At the one-shot HSE06 on r2SCAN+rVV10 orbitals and geometries level, a free-standing (111) film of 5 cation layers cut from polar orthorhombic (Pca21) Hf0.5Zr0.5O2 (polar axis c, Hf and Zr in alternate planes, with 2 × (O replaced by NH) on each face per 45 Å² cell) (remark: not checked against measurements; sensitive to the arrangement of H; the k-mesh can miss a band edge) shows an electron affinity (from the bulk band edge, polarization's negative face) of 1.68 eV.